First-principles data

PBEsol predicts that ordered Be<sub>3</sub>Cd<sub>0.5</sub>Hg<sub>0.5</sub>Se<sub>4</sub> [F-43m] has a formation energy of -0.6 eV per atom. MS-PBEl predicts that Sr<sub>2</sub>CuAuO<sub>4</sub> [C2/m] has a formation energy of -1.5 eV per atom. r2SCAN+D3(BJ) gives CaK<sub>2</sub>Se<sub>2</sub> [P-3m1] (remark: doubtful: it includes the strain energy of another functional's geometry) a formation energy of -1.6 eV per atom. PBEsol gives V<sub>2</sub>PdAsS<sub>4</sub> [P312] a formation energy of -0.8 eV per atom. SOGGA gives CaAuIn<sub>3</sub> [I4mm] a formation energy of -0.4 eV per atom. SevenNet-0 (machine-learned potential) predicts that AgZnAsO<sub>4</sub> [I-4] has a formation energy of -1.1 eV per atom. r2SCAN+D4 predicts that C6H5FN2 [P-1] has a formation energy of -0.2 eV per atom. OFR2 gives Au<sub>3</sub>VS<sub>3</sub>Te [R3m] a formation energy of -0.3 eV per atom. PBEsol predicts that ScPd2Al3 [P6/mmm] has a formation energy of -0.8 eV per atom. LDA gives Ag<sub>2</sub>PdSn [P3m1] a formation energy of 0.0 eV per atom. MACE-MPA-0 (machine-learned potential) gives PbMg<sub>4</sub>SSe<sub>4</sub> [R3m] a formation energy of -1.1 eV per atom. MACE-MPA-0 (machine-learned potential) predicts that Ru<sub>3</sub>Ir<sub>2</sub>Co<sub>2</sub> [R-3m] has a formation energy of 0.1 eV per atom.